First-principles data

- tetragonal InCu2Mg3 (P4/mmm): MACE-MPA-0 (machine-learned potential) softest optical mode frequency at q = 0 (negative if unstable) 61.41 cm-1
- tetragonal AlCs2H5 (P4/mmm): PBEsol+D3(BJ) incompressibility 23 GPa
- cubic MoHf3N (Pm-3m): r2SCAN+SOC calculated E_gap 0.0 eV
- rhombohedral OsLuH6 (R-3m): SCAN+rVV10 E_f -0.2 eV per atom
- cubic Ga2MnV (F-43m): SG4 calculated E_gap 0.0 eV
- rhombohedral In2AuNi (R3m): HISS average volume per atom 19 Å³/atom
- trigonal Pt3Se4Te2 (P-3m1): HSE06 DOS within ~0.2 eV of EF 0.184 states/eV per atom
- LiInSSe (I212121), +1.5% uniaxial strain along [100]: PET-MAD-S 1.6 (machine-learned potential) average volume per atom 25 Å³/atom
- tetragonal ordered Mg0.5Hg0.5S (I-42d): AM05 E_f -0.8 eV per atom
- cubic GaCe3O (Pm-3m): MACE-MPA-0 (machine-learned potential) average volume per atom 23 Å³/atom
- rhombohedral Ti2HgZnO6 (R3): LDA calculated smallest valence-to-conduction band gap at the same k-point 2.557 eV
- monoclinic Rh4TaHf3 (Cm): PBEsol longitudinal sound velocity vl (polycrystalline) 4.240 km s⁻¹, transverse sound velocity vt of the polycrystalline aggregate 1.738 km s⁻¹, elastic Debye temperature θD 228.4 K
- rhombohedral IrKSe2 (R3m): PBEsol softest optical mode frequency at q = 0 (negative if unstable) 97.86 cm-1
- tetragonal Ga3Sc2La (P4/mmm): PET-OMat-S (machine-learned potential) frequency of the highest optical mode at Γ in the computed cell 241.2 cm-1
- trigonal BeCd3S2Te2 (P3m1), at 6 GPa: PBEsol average volume per atom 24 Å³/atom
- orthorhombic NbHfSi (Ima2): OFR2 DOS within ~0.2 eV of EF 0.573 states/eV per atom
- rhombohedral V2NbC2 (R-3m): r2SCAN E_f -0.6 eV per atom
- D022 Pd3Ta (I4/mmm), +3.6% uniaxial strain along [100]: HSE06 calculated E_gap 0.0 eV
- tetragonal SnZr2Mg (P4/mmm): LDA DOS within ~0.2 eV of EF 0.761 states/eV per atom, average band velocity magnitude at EF 4.256 10⁵ m/s
- tetragonal Cu4Pt2Ba (I4/mmm): r2SCAN DOS within ~0.2 eV of EF 0.364 states/eV per atom
- Ta4WRu (P4/mmm): MACE-MPA-0 (machine-learned potential) shear modulus (VRH average) 92.51 GPa, Young's modulus E in the Hill approximation 250.5 GPa, C11 426.4 GPa, C12 226.3 GPa, C13 212.1 GPa, C33 420.3 GPa
- orthorhombic Ti2PbSrO6 (Pmm2): MACE-MPA-0 (machine-learned potential) shear modulus (VRH average) 49.80 GPa, Young's modulus E in the Hill approximation 123.6 GPa, Poisson's ratio (Voigt–Reuss–Hill average) 0.241, longitudinal sound velocity vl (polycrystalline) 4.820 km s⁻¹, transverse sound velocity vt of the polycrystalline aggregate 2.815 km s⁻¹, elastic Debye temperature θD 396.8 K
- Ba2ZrSnO6 (Fm-3m): HISS+SOC average volume per atom 14 Å³/atom
- Mo6B3C (Amm2): SevenNet-0 (machine-learned potential) softest optical mode frequency at q = 0 (negative if unstable) -134.4 cm-1